Simulation summary

Ca3Be6(B3O10)(BO3)2F (P63/m); r2SCAN meta-GGA; calculated E_g^dir: 6.47 eV